{"formula": "CHCHCHCCH adsorption on Si-terminated MnP-type RhSi(011), axes ordered b < a < c", "xc": "optB88-vdW//rev-vdW-DF2", "remark": "the same calculation in rev-vdW-DF2 missed its lab check", "ΔEf [CH₄(g)/H₂(g) reference] [eV]": 6.19}
{"formula": "one H atom captured in an O vacancy in a-InGaZnO_x (In:Ga:Zn = 1:1:2)", "case": "mean over sites, Fermi level at the conduction band minimum, against ½O₂ and ½H₂", "xc": "HSE06", "remark": "a learned potential made the glass; not checked against measurements", "defect formation energy, q = +1 [eV]": 3.20}
{"formula": "NiCp adsorbed on Al/Ni-terminated NiAl(110) precovered with 2.4 Ni(Cp) per nm²", "case": "1.64 nm² of surface per periodic cell", "xc": "RPBE//rev-vdW-DF2", "remark": "the same calculation in rev-vdW-DF2 missed its lab check on clean surfaces", "E_f [reference phases: Ni(s), CH₄(g), H₂(g)] [eV]": 7.81}
{"formula": "nitrogen-on-oxygen substitutional defect in InGaZnO₄ (amorphous, low density, 4.75 g/cm³)", "case": "on a threefold O site with Ga (1.86, 1.89 Å) and In (2.23 Å) neighbors in the defect-free host, Fermi energy at the conduction band edge, with respect to ½N₂ and ½O₂", "xc": "DD-PBE0", "remark": "a learned potential made the glass; not checked against measurements, and a related check on crystals missed; a single hole may be bound too weakly; one site in one model", "defect formation energy, q = 0 [eV]": 4.72}
{"formula": "F on O's site in amorphous In-Ga-Zn oxide (In:Ga:Zn = 2:1:3)", "case": "at an O site originally bonded to Ga at 1.84 Å, Zn at 2.00 Å, Ga at 2.15 Å, In at 2.18 Å, Fermi level at the conduction band minimum, against ½F2 and ½O2", "xc": "r2SCAN", "remark": "a learned potential made the glass; not checked against measurements; one site in one model; in a larger cell the conduction band may take its electrons", "defect formation energy, q = -1 [eV]": 0.52}
{"formula": "CH₃CCHCCH₂ adspecies on the Si-terminated (011) surface of PtSi (cell axes b < a < c)", "xc": "optB88-vdW//rev-vdW-DF2", "remark": "the same calculation in rev-vdW-DF2 missed its lab check", "ΔEf [CH₄(g)/H₂(g) reference] [eV]": 4.17}
{"formula": "Cl on O's site in amorphous In-Ga oxide (In:Ga = 1:1)", "case": "at an O site originally bonded to Ga at 1.85 Å, Ga at 1.88 Å, Ga at 2.04 Å, Fermi level at the conduction band minimum, against ½Cl2 and ½O2", "xc": "DD-PBE0", "remark": "a learned potential made the glass; not checked against measurements; one site in one model", "defect formation energy, q = +1 [eV]": 2.61}
{"formula": "N on O's site in amorphous In-Ga-Zn oxide (In:Ga:Zn = 2:3:1)", "case": "at an O site originally bonded to Ga at 1.86 Å, In at 2.05 Å, Ga at 2.23 Å, Fermi level at the conduction band minimum, against ½N2 and ½O2", "xc": "HISS", "remark": "a learned potential made the glass; not checked against measurements, and a related check on crystals missed; a single hole may be bound too weakly; one site in one model; may include the glass's own relaxation", "defect formation energy, q = 0 [eV]": 4.61}
{"formula": "adsorbed MoNI on β-phase Mo₂N(001) with a mixed Mo–N termination", "xc": "rev-vdW-DF2", "remark": "this method missed its lab check", "formation energy relative to Mo(s), HI(g), NH₃(g) and H₂(g) [eV]": -1.46}
{"formula": "CH2C(C)NC adsorbed on Co/Si-terminated CoSi(100)", "xc": "RPBE//rev-vdW-DF2", "remark": "the same calculation in rev-vdW-DF2 missed its lab check", "formation energy taking CH₄(g), NH₃(g) and H₂(g) as reference states [eV]": 7.70}
{"formula": "SiN on the Ni/Si-terminated (111) surface of NiSi", "xc": "r²SCAN+rVV10//rev-vdW-DF2", "remark": "the same calculation in rev-vdW-DF2 missed its lab check", "formation energy taking NH₃(g), SiH₄(g) and H₂(g) as reference states [eV]": -0.28}
{"formula": "oxygen vacancy (V_O) in amorphous gallium zinc oxide with Ga:Zn = 1:2", "case": "O coordination 1 Ga + 2 Zn, mean of 9 sites, Fermi level at EC, versus ½O₂", "xc": "HSE06", "remark": "a learned potential made the glass; not checked against measurements", "defect formation energy, q = +2 [eV]": 4.17}